Computed values

r2SCAN meta-GGA predicts that rock salt strontia(001) (film thickness 15.4 Å) has an electron affinity of 0.75 eV. Experimentally, SrO (Fm-3m) has an electron affinity of 1 eV.
DFT (PBE) gives CdAs(001) [No. 61] (film thickness 12.3 Å) an electron affinity of 4.10 eV.
DFT (PBEsol) gives the (110) surface of NbC [F-43m] (8.5 Å film) a density of states within about 0.2 eV of the Fermi level of 0.426 states/eV per atom.
r2SCAN meta-GGA gives NbAsP(100) [No. 12] (film thickness 15.8 Å) a surface energy of 2.21 J/m².